1. substrate-free Hf₀.₅Zr₀.₅O₂ film 8 cation layers thick, cut parallel to the (112) plane of the tetragonal P42/nmc crystal, indexed with a = 3.6 Å, b = 3.6 Å, c = 5.2 Å, Hf and Zr on alternating planes, each surface with 1 NH in place of O per 37 Å²: HSE06 on r2SCAN+rVV10 geometries (remark: not checked against measurements; it may have no barrier to the lower form; rough, as the bare film leaves this phase; only metastable) energy change from the bare film (per O replaced by NH, taking up NH3 and giving off H2O, negative if favorable) 1.188 eV
2. a free-standing (111) film of 5 cation layers cut from non-polar orthorhombic (Pbcn) HfO2, indexed on a 4.9 × 5.7 × 5.2 Å cell, with 2 H2O taken up on each face per 48 Å² cell: PBEsol on r2SCAN+rVV10 geometries (remark: the same calculation in r2SCAN+rVV10 missed its lab check; the bare film is only metastable; it may have no barrier to the lower form; only metastable) energy change from the bare film (per H2O taken up, negative if favorable) -1.830 eV